Computed values

LC-ωPBE-D3(BJ)/SMD//B3LYP-D4 with no outer waters and a literature proton hydration energy predicts that H⁺ dissociation from aqueous [TeOF4(OH)]⁻ to form [TeO2F4]²⁻ (remark: the same calculation in ωB97M-V/SMD missed its lab check; the method's mean absolute error on like measurements is 4.1 log units) has an acid ionization constant (pK_a) at 25 °C of 8.9.
ωB97M-V/SMD//B3LYP-D4 with no outer waters and a literature proton hydration energy gives aqueous dissociation ([ZrCl(OH)(H2O)6]^2+ = [ZrCl(OH)2(H2O)3]^+ + 2 H2O + H^+) (remark: this method missed its lab check; the method's mean absolute error on like measurements is 4.1 log units) an acid ionization constant (pK_a) at 25 °C of -6.4 and a standard Gibbs free energy of reaction at 25 °C of -36.4 kJ/mol.
ωB97M-V/SMD//B3LYP-D4 with 12 explicit outer waters predicts that the dissociation step [InCl2(H2O)4]⁺ = [InCl2(OH)(H2O)3] + H⁺ (aqueous) (remark: this method missed its lab check; the method's mean absolute error on like measurements is 1.6 log units) has an acid ionization constant (pK_a) at 25 °C of 7.5 and a standard Gibbs free energy of reaction at 25 °C of 43.0 kJ/mol.
ωB97M-V/C-PCM//B3LYP-D4 with no outer waters and a literature proton hydration energy gives the reaction [Rh(H2O)6]³⁺ ⇌ [Rh(OH)(H2O)5]²⁺ + H⁺ in aqueous solution (remark: the same calculation in ωB97M-V/SMD missed its lab check) an acid ionization constant (pK_a) at 25 °C of -13.1.
PBE0-D3(BJ)/SMD//B3LYP-D4 with no outer waters and a literature proton hydration energy predicts that H⁺ dissociation from aqueous [WO(O2)2(OH)(H2O)]⁻ to form [WO(O2)2(OH)2]²⁻ (ligand, in any protonation state: peroxide) (remark: the same calculation in ωB97M-V/SMD missed its lab check; the method's mean absolute error on like measurements is 4.1 log units) has an acid ionization constant (pK_a) at 25 °C of 15.0.
r2SCAN-D4/SMD//B3LYP-D4 with no outer waters and a literature proton hydration energy gives the loss of H⁺ from [FeF(H2O)5]²⁺ to form [FeF(OH)(H2O)4]⁺ in aqueous solution (remark: the same calculation in ωB97M-V/SMD missed its lab check; the method's mean absolute error on like measurements is 4.0 log units) an acid ionization constant (pK_a) at 25 °C of -3.7.
r2SCAN-D4/SMD//B3LYP-D4 with 12 explicit outer waters gives the loss of H⁺ from C4H6O6 to give C4H5O6⁻ in water (ligand, in any protonation state: L-tartrate) (remark: the method's mean absolute error on like measurements is 2.0 log units) an acid ionization constant (pK_a) at 25 °C of 0.4.
PBE0-D3(BJ)/SMD//B3LYP-D4 with 12 explicit outer waters predicts that the aqueous equilibrium [SiF(OH)4]⁻ ⇌ [SiO2F(OH)]²⁻ + H2O + H⁺ (remark: the same calculation in ωB97M-V/SMD missed its lab check; the method's mean absolute error on like measurements is 2.2 log units) has an acid ionization constant (pK_a) at 25 °C of 6.6.
PBE0-D3(BJ)/SMD//B3LYP-D4 with 12 explicit outer waters gives the aqueous equilibrium [Mg(HO2)(H2O)5]⁺ ⇌ [Mg(HO2)(OH)(H2O)4] + H⁺ (ligand, in any protonation state: peroxide) (remark: the same calculation in ωB97M-V/SMD missed its lab check; the method's mean absolute error on like measurements is 2.2 log units) an acid ionization constant (pK_a) at 25 °C of 9.7.
LC-ωPBE-D3(BJ)/SMD//B3LYP-D4 with no outer waters and a literature proton hydration energy gives the aqueous equilibrium [Ru(C2H3N3)(H2O)5]³⁺ ⇌ [Ru(C2H3N3)(OH)(H2O)4]²⁺ + H⁺ (ligand, in any protonation state: 1,2,4-triazole) (remark: the same calculation in ωB97M-V/SMD missed its lab check; the method's mean absolute error on like measurements is 4.1 log units) an acid ionization constant (pK_a) at 25 °C of -3.5.
PBE0-D3(BJ)/SMD//B3LYP-D4 with no outer waters and a literature proton hydration energy predicts that the dissociation step [Ni(C2H3O2)(H2O)5]⁺ = [Ni(C2H3O2)(OH)(H2O)4] + H⁺ (aqueous) (ligand, in any protonation state: acetate) (remark: the same calculation in ωB97M-V/SMD missed its lab check; the method's mean absolute error on like measurements is 4.1 log units) has an acid ionization constant (pK_a) at 25 °C of 13.7.
PBE0-D3(BJ)/SMD//B3LYP-D4 with 12 explicit outer waters predicts that the reaction [Bi(C2H3N3)(H2O)7]³⁺ ⇌ [Bi(C2H3N3)(OH)(H2O)6]²⁺ + H⁺ in aqueous solution (ligand, in any protonation state: 1,2,4-triazole) (remark: the same calculation in ωB97M-V/SMD missed its lab check; the method's mean absolute error on like measurements is 2.2 log units) has an acid ionization constant (pK_a) at 25 °C of -0.2.
ωB97M-V/SMD//B3LYP-D4 with no outer waters and a literature proton hydration energy predicts that the reaction [Co(C3H4N2)(H2O)5]³⁺ ⇌ [Co(C3H4N2)(OH)(H2O)4]²⁺ + H⁺ in aqueous solution (ligand, in any protonation state: pyrazole) (remark: this method missed its lab check; the method's mean absolute error on like measurements is 4.1 log units) has an acid ionization constant (pK_a) at 25 °C of -7.2 and a standard Gibbs free energy of reaction at 25 °C of -41.4 kJ/mol.
r2SCAN-D4/SMD//B3LYP-D4 with 12 explicit outer waters predicts that H⁺ dissociation from aqueous [WO2(C6H6O7)(OH)]⁻ to form [WO2(C6H5O7)(OH)]²⁻ (ligand, in any protonation state: citrate) (remark: the same calculation in ωB97M-V/SMD missed its lab check; the method's mean absolute error on like measurements is 2.6 log units) has an acid ionization constant (pK_a) at 25 °C of 3.9.
ωB97M-V/C-PCM//B3LYP-D4 with no outer waters and a literature proton hydration energy gives the aqueous equilibrium C4H5NO2 ⇌ C4H4NO2⁻ + H⁺ (ligand, in any protonation state: succinimidate) (remark: the same calculation in ωB97M-V/SMD missed its lab check) an acid ionization constant (pK_a) at 25 °C of 13.3.
ωB97M-V/SMD//B3LYP-D4 with 12 explicit outer waters plus a DLPNO-CCSD(T) correction found without them predicts that the ionization of C4H5O4⁻ to its conjugate base C4H4O4²⁻ and H⁺ in aqueous solution (ligand, in any protonation state: succinate) (remark: the method's mean absolute error on like measurements is 1.0 log units) has an acid ionization constant (pK_a) at 25 °C of 5.4.
PBE0-D3(BJ)/SMD//B3LYP-D4 with no outer waters and a literature proton hydration energy predicts that the aqueous equilibrium [TaOCl(OH)3(H2O)]⁻ ⇌ [TaOCl(OH)4]²⁻ + H⁺ (remark: the same calculation in ωB97M-V/SMD missed its lab check; the method's mean absolute error on like measurements is 4.1 log units) has an acid ionization constant (pK_a) at 25 °C of 9.1.
PBE0-D3(BJ)/SMD//B3LYP-D4 with no outer waters and a literature proton hydration energy gives the loss of H⁺ from [Ir(OH)(H2O)5]²⁺ to form [Ir(OH)2(H2O)4]⁺ in aqueous solution (remark: the same calculation in ωB97M-V/SMD missed its lab check; the method's mean absolute error on like measurements is 4.1 log units) an acid ionization constant (pK_a) at 25 °C of 2.7.
PBE0-D3(BJ)/SMD//B3LYP-D4 with no outer waters and a literature proton hydration energy gives H⁺ dissociation from aqueous [Pt(OH)5(H2O)]⁻ to form [Pt(OH)6]²⁻ (remark: the same calculation in ωB97M-V/SMD missed its lab check; the method's mean absolute error on like measurements is 4.1 log units) an acid ionization constant (pK_a) at 25 °C of 10.2.
PBE0-D3(BJ)/SMD//B3LYP-D4 with no outer waters and a literature proton hydration energy predicts that the aqueous equilibrium C6H21N4³⁺ ⇌ C6H20N4²⁺ + H⁺ (ligand, in any protonation state: triethylenetetramine) (remark: the same calculation in ωB97M-V/SMD missed its lab check; the method's mean absolute error on like measurements is 3.8 log units) has an acid ionization constant (pK_a) at 25 °C of 5.3.
DLPNO-CCSD(T)/CBS//B3LYP-D4 plus ωB97M-V/SMD solvation with no outer waters and a literature proton hydration energy predicts that the dissociation of aqueous C2H5N4⁺ into H⁺ and C2H4N4 (ligand, in any protonation state: 3-amino-1,2,4-triazole) (remark: the same calculation in ωB97M-V/SMD missed its lab check; the method's mean absolute error on like measurements is 3.2 log units) has an acid ionization constant (pK_a) at 25 °C of 2.9.
PBE0-D3(BJ)/SMD//B3LYP-D4 with no outer waters and a literature proton hydration energy gives the loss of H⁺ from C7H6O2 to give C7H5O2⁻ in water (ligand, in any protonation state: benzoate) (remark: the same calculation in ωB97M-V/SMD missed its lab check; the method's mean absolute error on like measurements is 3.8 log units) an acid ionization constant (pK_a) at 25 °C of 8.0.
r2SCAN-D4/SMD//B3LYP-D4 with no outer waters and a literature proton hydration energy gives the loss of H⁺ from [Cu(C3H4N2)(H2O)4]²⁺ to form [Cu(C3H4N2)(OH)(H2O)3]⁺ in aqueous solution (ligand, in any protonation state: imidazole) (remark: the same calculation in ωB97M-V/SMD missed its lab check; the method's mean absolute error on like measurements is 4.0 log units) an acid ionization constant (pK_a) at 25 °C of 4.2.
PBE0-D3(BJ)/SMD//B3LYP-D4 with 12 explicit outer waters predicts that the aqueous equilibrium [Hf(OH)3(H2O)4]⁺ ⇌ [Hf(OH)4(H2O)2] + H2O + H⁺ (remark: the same calculation in ωB97M-V/SMD missed its lab check; the method's mean absolute error on like measurements is 2.2 log units) has an acid ionization constant (pK_a) at 25 °C of 3.4.